DFT results

At the r2SCAN + spin-orbit coupling level, holes in chalcopyrite Ga2AsP [I-42d] shows a Seebeck coefficient at 300 K (doping 1e+18 per cm³) of 460 μV/K, a Seebeck coefficient at 300 K (doping 1e+19 per cm³) of 269 μV/K, a Seebeck coefficient at 300 K (doping 1e+20 per cm³) of 118 μV/K and a Seebeck coefficient at 300 K (doping 1e+21 per cm³) of 41 μV/K. At the HSE06 + spin-orbit coupling level, electrons in AgScCr2O8·2H2O [P-1] shows a Seebeck coefficient at 300 K (doping 1e+18 per cm³) of -720 μV/K, a Seebeck coefficient at 300 K (doping 1e+19 per cm³) of -522 μV/K, a Seebeck coefficient at 300 K (doping 1e+20 per cm³) of -324 μV/K and a Seebeck coefficient at 300 K (doping 1e+21 per cm³) of -136 μV/K. At the HSE06 + spin-orbit coupling level, electrons in Te2SO7 [Pmn21] shows a Seebeck coefficient at 300 K (doping 1e+18 per cm³) of -589 μV/K, a Seebeck coefficient at 300 K (doping 1e+19 per cm³) of -392 μV/K, a Seebeck coefficient at 300 K (doping 1e+20 per cm³) of -210 μV/K and a Seebeck coefficient at 300 K (doping 1e+21 per cm³) of -85 μV/K. At the r2SCAN + spin-orbit coupling level, holes in K$_{3}$Ta$_{3}$O$_{6}$(BO$_{3}$)$_{2}$ [P$\bar{6}$2m] (remark: The holes are so heavy that they may hop rather than move in bands, which the calculation assumes) shows a Seebeck coefficient at 300 K (doping 1e+18 per cm³) of 764 μV/K, a Seebeck coefficient at 300 K (doping 1e+19 per cm³) of 566 μV/K, a Seebeck coefficient at 300 K (doping 1e+20 per cm³) of 367 μV/K and a Seebeck coefficient at 300 K (doping 1e+21 per cm³) of 164 μV/K. At the r2SCAN + spin-orbit coupling level, holes in GaAlP$_{2}$ [P$\bar{4}$m2] shows a Seebeck coefficient at 300 K (doping 1e+18 per cm³) of 550 μV/K, a Seebeck coefficient at 300 K (doping 1e+19 per cm³) of 356 μV/K, a Seebeck coefficient at 300 K (doping 1e+20 per cm³) of 180 μV/K and a Seebeck coefficient at 300 K (doping 1e+21 per cm³) of 53 μV/K. According to HSE06 + spin-orbit coupling, holes in Ag2HgSiSe2S2 [Fmm2] has a Seebeck coefficient at 300 K (doping 1e+18 per cm³) of 530 μV/K, a Seebeck coefficient at 300 K (doping 1e+19 per cm³) of 334 μV/K, a Seebeck coefficient at 300 K (doping 1e+20 per cm³) of 159 μV/K and a Seebeck coefficient at 300 K (doping 1e+21 per cm³) of 47 μV/K. At the HSE06 + spin-orbit coupling level, holes in SrC$_{2}$O$_{2}$N$_{2}$ [R3c] shows a Seebeck coefficient at 300 K (doping 1e+18 per cm³) of 781 μV/K, a Seebeck coefficient at 300 K (doping 1e+19 per cm³) of 583 μV/K, a Seebeck coefficient at 300 K (doping 1e+20 per cm³) of 384 μV/K and a Seebeck coefficient at 300 K (doping 1e+21 per cm³) of 176 μV/K. At the r2SCAN + spin-orbit coupling level, electrons in CaSeF$_{6}$ [R$\bar{3}$] shows a Seebeck coefficient at 300 K (doping 1e+18 per cm³) of -718 μV/K, a Seebeck coefficient at 300 K (doping 1e+19 per cm³) of -520 μV/K, a Seebeck coefficient at 300 K (doping 1e+20 per cm³) of -325 μV/K and a Seebeck coefficient at 300 K (doping 1e+21 per cm³) of -150 μV/K. According to r2SCAN + spin-orbit coupling, holes in K$_{2}$(HCO$_{3}$)F·H$_{2}$O [P2$_{1}$/m] (remark: The holes are so heavy that they may hop rather than move in bands, which the calculation assumes) has a Seebeck coefficient at 300 K (doping 1e+18 per cm³) of 820 μV/K, a Seebeck coefficient at 300 K (doping 1e+19 per cm³) of 621 μV/K, a Seebeck coefficient at 300 K (doping 1e+20 per cm³) of 422 μV/K and a Seebeck coefficient at 300 K (doping 1e+21 per cm³) of 219 μV/K. According to HSE06 + spin-orbit coupling, electrons in In$_{2}$TeS$_{5}$ [P1] has a Seebeck coefficient at 300 K (doping 1e+18 per cm³) of -523 μV/K, a Seebeck coefficient at 300 K (doping 1e+19 per cm³) of -329 μV/K, a Seebeck coefficient at 300 K (doping 1e+20 per cm³) of -162 μV/K and a Seebeck coefficient at 300 K (doping 1e+21 per cm³) of -49 μV/K. At the r2SCAN + spin-orbit coupling level, holes in B20 RhGe (remark: The undoped crystal's own electrons and holes change the coefficient by 10 μV/K or more up to 10²¹ per cm³ at 300 K, up to 10²¹ at 600 K and up to 10²¹ at 900 K, and the second set's often at heavier doping and lower temperature too. Those values hang on the overlap, and on giving electrons and holes the same relaxation time. HSE06 gives these bands no gap) shows a Seebeck coefficient at 300 K (doping 1e+18 per cm³) of 19 μV/K, a Seebeck coefficient at 300 K (doping 1e+19 per cm³) of 19 μV/K, a Seebeck coefficient at 300 K (doping 1e+20 per cm³) of 22 μV/K and a Seebeck coefficient at 300 K (doping 1e+21 per cm³) of 38 μV/K. According to r2SCAN + spin-orbit coupling, electrons in Sr$_{7}$Hf(BO$_{3}$)$_{6}$ [R$\bar{3}$] has a Seebeck coefficient at 300 K (doping 1e+18 per cm³) of -448 μV/K, a Seebeck coefficient at 300 K (doping 1e+19 per cm³) of -254 μV/K, a Seebeck coefficient at 300 K (doping 1e+20 per cm³) of -93 μV/K and a Seebeck coefficient at 300 K (doping 1e+21 per cm³) of -10 μV/K. At the r2SCAN + spin-orbit coupling level, electrons in PbC$_{10}$N$_{2}$H$_{8}$Br$_{2}$ [C2/m] shows a Seebeck coefficient at 300 K (doping 1e+18 per cm³) of -627 μV/K, a Seebeck coefficient at 300 K (doping 1e+19 per cm³) of -428 μV/K, a Seebeck coefficient at 300 K (doping 1e+20 per cm³) of -234 μV/K and a Seebeck coefficient at 300 K (doping 1e+21 per cm³) of -58 μV/K. At the HSE06 + spin-orbit coupling level, holes in Ca$_{3}$SeS$_{2}$ [P$\bar{3}$m1] shows a Seebeck coefficient at 300 K (doping 1e+18 per cm³) of 447 μV/K, a Seebeck coefficient at 300 K (doping 1e+19 per cm³) of 257 μV/K, a Seebeck coefficient at 300 K (doping 1e+20 per cm³) of 113 μV/K and a Seebeck coefficient at 300 K (doping 1e+21 per cm³) of 38 μV/K. At the r2SCAN + spin-orbit coupling level, electrons in YBi$_{2}$O$_{4}$F [P4/mmm] shows a Seebeck coefficient at 300 K (doping 1e+18 per cm³) of -343 μV/K, a Seebeck coefficient at 300 K (doping 1e+19 per cm³) of -160 μV/K and a Seebeck coefficient at 300 K (doping 1e+20 per cm³) of -45 μV/K. At the r2SCAN + spin-orbit coupling level, electrons in Cu$_{2}$CdSiS$_{4}$ [I$\bar{4}$2m] shows a Seebeck coefficient at 300 K (doping 1e+18 per cm³) of -301 μV/K, a Seebeck coefficient at 300 K (doping 1e+19 per cm³) of -127 μV/K and a Seebeck coefficient at 300 K (doping 1e+20 per cm³) of -35 μV/K.